DFT results

[r²SCAN] PtSi(001) slab (#62), MnP-type lattice, b < a < c, 17.9 Å slab in a relaxed 1×1 cell, cleavage between atomic planes with 0.98 Å separation, both surfaces ending in Si, the Pt atom 1.29 Å deeper than the outermost atom (remark: in r2SCAN the structure is unstable, or nearly so, even before it's strained): outward displacement from the ideal bulk position = 0.07 Å, displacement parallel to the surface from the ideal bulk site = 0.03 Å, partial charge from Bader analysis = -1.11 e, closest Pt-Si contact = 2.42 Å
[r²SCAN] RuSi (#221), constant hydrostatic P = −2 GPa, tension ∥ [100], other σ_ij relaxed, σ and ε referenced to the state under P alone (remark: past the first instability in r2SCAN): dilatation at 8.8% applied strain in tension = 4.6 %, dilatation at 10% applied strain in tension = 5.0 %, dilatation at 10.9% applied strain in tension = 5.2 %, dilatation at 12.5% applied strain in tension = 5.4 %, dilatation at 15% applied strain in tension = 5.6 %
[optB86b-vdW on r2SCAN geometries] TiAlN2 (I41/amd), interstitial Be, an ordered alloy (remark: not checked against measurements): solution energy of Be relative to bulk Be = 4.15 eV
[HSE] interstitial H close to the interface of Al2O3 on the In-terminated (001) surface of InAs, 7.1 Å into the InAs from interface 1, the upper cation-terminated (001) face of InAs against Al2O3, bonded to 1 As at charge +1, bonded to 1 In at charge -1 (remark: one site in one model; shallow levels aren't counted): stable charge from the valence band maximum to the conduction band minimum of InAs = 1 e
[r2SCAN+rVV10] fluorinated anatase TiO2(001), with 4.7 terminal F per nm², after replacing 4.7 O per nm² by 2 F each, 1.28 nm² cell (remark: a rebuilt layer, which a real surface needn't reach): mean QTAIM (Bader) atomic charge of added F bonded to 2 Ti = -0.72 e, mean F-Ti bond length for added F bonded to 2 Ti = 1.965 Å
[r2SCAN+rVV10] bare A face of InP(111) reconstructed with 2×2 periodicity, neutral Zn atom on In's site, surface cell area 1.80 nm² (remark: this method missed its lab check; a carrier lies partly on the slab's underside): segregation energy from the fifth atomic layer to the surface layer (negative if favourable) = -0.13 eV, segregation energy E_seg in the third atomic layer relative to the fifth (negative if favourable) = -0.04 eV
[ωB97M-V//r2SCAN+rVV10] F-covered monoclinic ZrO2(-111), 18.0 F atoms/nm², reaction Zr* + 4 F* + 4 Sn(acac)2(g) → Zr vacancy + Zr(acac)4(g) + 4 SnF(acac)(g) at a top Zr atom (originally bonded to 6 F; already out on the surface, 6.4 Å from its lattice site), for a reconstructed variant of the surface, lateral cell area 1.33 nm² (remark: r2SCAN+rVV10 missed its lab check on which materials etch; the surface has many rebuilt forms, and lower ones may exist; the surface is metastable, as it has a lower form): energy of the overall reaction per atom removed = 1.68 eV
[HSE] alpha-Al2O3 (R-3c), Si on Al's site next to Zr on Al's site, charge -1, spin 1/2, about C1 symmetry, nucleus: Zr with 6 O at 2.10 to 2.23 Å, part of the defect and with the most spin (remark: hardly checked against measurements for such a metal; this charge is never the stable one; much of the isotropic part may be the PAW potential's error; the isotropic part is numerically unsure by about 3 MHz; the orbital term is left out, and may be large; the isotropic part lacks core polarization): A(⁹¹Zr) principal value (smallest in magnitude) = 70.0 MHz, ⁹¹Zr principal hyperfine coupling constant of intermediate magnitude = 120 MHz, zirconium-91 principal hyperfine coupling (largest in magnitude) = 142 MHz